With DFT-HSE06, we obtain for N on O's site next to a vacancy of Y in cubic Y2O3 in Ia-3 (charge +1, spin 1/2, on the Y site with 6 O at a mean 2.28 Å, about C1 symmetry, nucleus: Y with 6 O at 2.22 to 2.43 Å, 3.62 Å from the atom with the most spin) (remark: the isotropic part lacks core polarization) an isotropic HFCC of ⁸⁹Y of 1.26 MHz and an A_dip(⁸⁹Y) (A∥ = A_iso + 2A_dip) of -0.07 MHz.